Crystal & Symmetry & Case & Method & Remark & Apparent carrier concentration from the magnitude of the mean Hall coefficient at 295 K [×10²² cm⁻³] & μ$_{Hall}$/ℓ (T = 295 K, MFP ℓ in nm) [cm2/V·s] \\
\hline
L12 Pt$_3$Y & - & after r2SCAN structural relaxation & r²SCAN + Boltzmann transport with a constant mean free path & this method missed its lab check & 2.05 & 2.81 \\
LiPtGa2 & Fm-3m & r2SCAN structure & LAK + Boltzmann transport with a constant mean free path & the same calculation in r2SCAN missed its lab check & 2.99 & 2.04 \\
PdMg$_3$ & P6$_3$/mmc, #194 & after r2SCAN structural relaxation & r²SCAN + Boltzmann transport with a constant mean free path & this method missed its lab check; the bands' parts of the mean Hall coefficient nearly cancel, so unequal scattering could change even its sign & 84.0 & 0.0763 \\
Zn$_2$Lu & Imma, #74 & structure optimized with r2SCAN, axes chosen so that c > b > a & PBEsol + Boltzmann transport with a constant mean free path & the same calculation in r2SCAN missed its lab check & 9.70 & 0.499 \\